First-principles data

Within RPBE, Ru substituting for Al at the (211) twin boundary in θ-CuAl2 (1.36 solute atoms per nm²) (remark: not checked against measurements; may include another fault beside the boundary) is found to have a segregation energy from the same sort of site in bulk CuAl2 (negative if bound) (most stable site) of -1.05 eV.